Calculations on a metal-ferroelectric-metal stack of (001)-oriented P4mm PbZr0.5Ti0.5O3 and Ni(001) electrodes at zero bias (17 cation planes thick, ending in PbO, ordered alloy, fcc Ni strained to fit the film, single domain, at the interface that the polarization points toward) with r2SCAN+rVV10 (remark: not checked against measurements; an interface reacted) yield an areal density of O(film)–Ni(electrode) contacts of 3.1 per nm², a d_min(O_film–Ni_electrode) of 2.05 Å, an average O–Ni contact length (O in the film, Ni in the electrode) of 2.05 Å, an areal density of Pb(film)–Ni(electrode) contacts of 15.7 per nm², a d_min(Pb_film–Ni_electrode) of 2.61 Å and an average Pb–Ni contact length (Pb in the film, Ni in the electrode) of 2.75 Å.
With r2SCAN on HSE06 geometries, we obtain for a substitutional nitrogen dopant next to a substitutional magnesium dopant in cubic diamond (C) (charge +1, spin 1, about C3v symmetry, nucleus: C with 4 C at 1.49 to 1.56 Å, 1.49 Å from the atom with the most spin, mean of 6 alike) a spin density integrated over the atom's Voronoi cell of 0.010 electrons.
With r2SCAN + T-matrix and Boltzmann transport, we obtain for a nickel interstitial defect in AlN (charge state +1, 1 unpaired electron, free-carrier scattering neglected, defect concentration 1×10²⁰ cm⁻³, directionally averaged) (remark: this method missed its lab check on dopants that give free carriers; the defect's scattering is probably a little low; leaves out scattering by the defect's spin or reorientation) a thermal conductivity (lattice part, 200 K) of 153 W m-1 K-1, a thermal conductivity (lattice part, 400 K) of 93.6 W m-1 K-1 and a thermal conductivity (lattice part, 600 K) of 69.5 W m-1 K-1.
With PBEsol ΔSCF on r2SCAN+rVV10 geometries, we obtain for a surface Cl atom (bonded to Si of the adsorbate; 2.3 Å above the adsorbate-free surface's top heavy atom) beside reacted SiH3(NiPr2) (split into C6H16ClNSi (with Cl from the slab, with no bond to the surface) and H (on Ge)) on dimerized (100) surface of Si0.5Ge0.5 with (2×1) periodicity and one chlorine atom adsorbed on each dimer atom (surface coverage 0.82 nm⁻²) (remark: its lab check passed, but had no case like this; one random arrangement of the alloy; other products may be lower) a Cl 2p3/2 binding energy (referenced to the vacuum level of the adsorbate-free surface, calibrated to one measured line) of 204.41 eV.
With DD-r2SCAN, we obtain for N on O's site next to interstitial H in bixbyite In2O3 (Ia-3) (net spin 0 μB at charge +2 and 1 μB at charge +1, in a metastable form at charge +2) (remark: one charge is never the lowest (negative U); a lower electronic state was found; such values missed their lab check) a lattice relaxation energy in charge state +2, starting from the relaxed structure of charge state +1 of 2.10 eV.
Calculations on V_O defect in the interface region of a-HfO2 on a-Al2O3 (depth in a-HfO2 = 1.9 Å, relative to interface 1) with DFT (r2SCAN) (remark: one site in one model; one charge is only metastable; the glass itself may hold the carrier; the defect moves or rebonds away from this site; a lower structure may be missing; the same calculation in HSE06 missed its lab check) yield a (+2/+1) charge transition level above the a-HfO2 VBM of 4.67 eV.
Calculations on Si migration by the vacancy mechanism in MoC (P-6m2) (on C's site, paired with a vacancy of C, rich limits set by the pure elements or spontaneous vacancies, ignoring other compounds) with optB86b-vdW on r2SCAN geometries (remark: the same calculation in r2SCAN missed its lab check; diffusion in real samples may be far faster) yield a Mo-rich activation energy for diffusion via equilibrium vacancies of 3.89 eV and a C-rich activation energy for diffusion via equilibrium vacancies of 4.34 eV.
With collision-limit rate theory on ωB97M-V//ωB97X-D3(BJ), we obtain for the gas-phase protolysis AlH2Cl + H2 → AlH3 + HCl (remark: this method missed its lab check on rates; no saddle was found, and the real rate may be far lower) a log10 of an upper limit on the rate constant (cm³ molecule⁻¹ s⁻¹) at 100 °C in the high-pressure limit of -29.8, a log10 of an upper limit on the rate constant (cm³ molecule⁻¹ s⁻¹) at 200 °C in the high-pressure limit of -25.4, a log10 of an upper limit on the rate constant (cm³ molecule⁻¹ s⁻¹) at 300 °C in the high-pressure limit of -22.4 and a log10 of an upper limit on the rate constant (cm³ molecule⁻¹ s⁻¹) at 400 °C in the high-pressure limit of -20.4.
With r2SCAN ΔSCF, we obtain for strontium incorporated on the hafnium sublattice next to carbon incorporated on the oxygen sublattice in m-HfO2 (charge -2, on the O site with 3 Hf at 2.04 to 2.14 Å, atom: Sr with 6 O at 2.28 to 2.65 Å and 1 C at 2.63 Å, part of the defect) (remark: such values missed their lab check, which had only other elements) a Sr 3d core-level shift with respect to Sr_Hf in the -2 charge state of 0.82 eV, an initial-state term of ΔEB(Sr 3d) (reference: Sr on the Hf site, defect charge -2) of 0.89 eV and a final-state component of the Sr 3d CLS (vs. Sr_Hf with q = -2) of -0.07 eV.
Calculations on an O atom (in C9H9O3Ru; bonded to C; O-C 1.14 Å) of the adsorbed product of the step Ru(dmbd)(CO)3 → C9H9O3Ru* + H* (Ru(dmbd)(CO)3 dissociates at a C-H bond of one of the diene's methyls; dmbd = 2,3-dimethylbutadiene) on Pt(111), with a quarter layer of O in fcc hollows (2×2) (coverage 0.94 per nm²) with r2SCAN on r2SCAN+rVV10 geometries (remark: the program warned about the relaxation's electronic state; the product may have lower forms) yield a Bader charge on O in the ground state of -1.13 e, an atoms-in-molecules (AIM) charge on O with the core vacancy present and its charge counted of -0.71 e and an adsorbate Bader electron gain in the core-hole state (overstates charge transfer) of 0.81.
Calculations on the breaking of the Si-N bond by F⁻(aq) in silicon nitride modeled as the cluster Si(NH2)2(OH)-NHSiH3 (explicit solvation by 4 further H2O, 1 mol dm⁻³ etchant, associative mechanism as an alternative to the lowest route found) with ωB97M-V/SMD//B3LYP-D4 (remark: this method missed its lab check; ωB97M-V's Si-N barriers are far below those from measured etch rates) yield a Gibbs free energy of activation ΔG‡ at 25 °C for the greatest climb from the reactants or any previously reached minimum of 82.5 kJ/mol.
With r2SCAN+rVV10, we obtain for the etch step *TaOCl + *Cl → TaOCl2(g) (the Ta is an adatom, and takes Cl from the terrace) on Ta(110) with a terrace Cl coverage of 4.9 nm⁻² (surface unit cell of 1.23 nm²) (remark: not checked against measurements) an E_act of 0.49 eV and a reverse activation energy from an intermediate of 0.26 eV.
With rev-vdW-DF2, we obtain for solid C4H10BCl3O (SMILES CC[O+](CC)[B-](Cl)(Cl)Cl) (molecular crystal, space group Pbcn, 8 formula units per primitive cell) (remark: this method missed its lab check on differences between like compounds; melting and decomposition are ignored; this functional's sublimation energies depend on the pseudopotentials) a log₁₀[p_vap(25 °C)/Pa] of -1.5, a log₁₀[p_vap(50 °C)/Pa] of -0.2, a log₁₀[p_vap(100 °C)/Pa] of 1.9, a log₁₀[p_vap(150 °C)/Pa] of 3.4 and an equilibrium sublimation temperature at p = 1 Torr of 381 K.
With DFT (r2SCAN), we obtain for Na_i point defect near the interface of a-Al2O3 on a-InGaZn4O7 (1.4 Å into the amorphous Al2O3 from interface 1, bonded to 6 O at charge +1) (remark: one site in one model; shallow levels aren't counted) a Fermi-level-independent charge state in the band gap of amorphous InGaZn4O7 of 1 e.
Calculations on dissociative electron capture by gaseous NbI5 to give NbI4⁻ and atomic iodine with CCSD(T)//ωB97X-D3(BJ) (remark: not checked against measurements; a large triples correction) yield a 0 K thermochemical limit for the reaction of -1.66 eV.
Calculations on the reaction N(g) → N(surface) on bare InP(110) following nitrogen adsorption, 1.4 × 10¹⁴ cm⁻² N added (surface unit cell of 1.47 nm²) with RPBE//r2SCAN+rVV10 (remark: r2SCAN+rVV10 missed its lab check on metals; a rebuilt layer, which a real surface needn't reach; this coverage is unstable against its neighbours, or a lower structure was missed) yield a mean reaction energy between zero coverage and this coverage of -4.08 eV.